Simulation summary

Calculations on thallium(III) chloride (space group C2/m) with HSE06+D3 yield a mean distance from Tl to its 6 nearest neighbours of 2.598 Å.